| formula | space group | system | theory | remark | result |
|---|---|---|---|---|---|
| wurtzite-stannite Cu2CdGeS4 | Pmn21 | Cu vacancy | DD-RSH-CAM | - | acceptor ionization energy (0/-1) 0.09 eV; (0/-1) charge transition level below the CBM 2.14 eV |
| Bi12SiO20 | I23 | (310) surface, ending in Bi (out of Bi2O3) over half a plane of O, 3 O, half a plane of O, O, BiO3 (out of Bi2O3) and Bi2O, from the bulk band edges | r2SCAN meta-GGA | - | VBM depth below vacuum 5.29 eV |
| barium tetragermanate | P321, no. 150 | (10-10) surface, outermost layer GeO$_{2}$, subsurface GeO$_{2}$, from the bulk band edges | HSE06 hybrid DFT | - | EA 4.16 eV |
| KTP-type potassium germanyl phosphate | - | Ge-site Sb (Sb$_{\mathrm{Ge}}$), site 4a at 0.13 0.5 0.56 | HSE06 hybrid DFT | - | (+1/-1) charge transition level above the VBM 3.95 eV; (+1/-1) charge transition level below the CBM 1.69 eV |
| AlSiP3 | Pnma | self-trapped electron | r2SCAN meta-GGA | no self-trapped carrier was found | trapping energy 0.00 eV |
| magnesium nickel oxide Mg$_{5}$Ni$_{3}$O$_{8}$ | R-3m, no. 166 | - | r2SCAN+U | - | magnetic moment per atom 0.00 μ_B/atom |
| Ruddlesden-Popper strontium orthotitanate | I4/mmm, no. 139 | O self-interstitial (O$_{\mathrm{i}}$) | r2SCAN with HSE06 band edges | - | ZPL (h⁺ capture at q = -2) 2.20 eV; relaxation energy for hole capture in charge state -2 1.10 eV; avg. phonon energy (h⁺ capture at q = -2) 38 meV; lower limit on the Huang–Rhys factor for hole capture by a center of charge -2 28.9; classical hole capture barrier from the configuration coordinate diagram (initial charge -2) 0.28 eV; free-to-bound emission peak (radiative hole capture, initial q = -2) 1.10 eV |
| LaSi2P6 | Cmc21 | interstitial H | HSE06 hybrid DFT | - | (+1/-1) charge transition level above the VBM 1.02 eV; (+1/-1) charge transition level below the CBM 0.43 eV |
| Pu(HF$_{2}$)F$_{3}$ | C2/c, no. 15 | - | r2SCAN+rVV10 | - | ΔH$_{f}$ -3.12 eV atom⁻¹ |
| CdGa4Sb4Se | R3m | F on Se's site | HSE06 hybrid DFT | - | (+1/-1) charge transition level above the VBM 0.65 eV; (+1/-1) charge transition level below the CBM 0.15 eV |
| Cu3Au-type ScPt$_{3}$ | - | neutral Pt vacancy (V$_{\mathrm{Pt}}$), Pt-rich | r2SCAN meta-GGA | - | ΔE$_{f}$ 2.08 eV |
| gallium tin oxide Ga$_{4}$SnO$_{7}$ | Pmn2$_{1}$, no. 31 | Ga-site Cr (Cr$_{\mathrm{Ga}}$), site 4b at 0.24 0.68 0.02 | r2SCAN with HSE06 band edges | further charges may be stable | unpaired-spin count for q = +2 1; unpaired-spin count for q = +1 2; unpaired-spin count for q = 0 3; unpaired-spin count for q = -1 4 |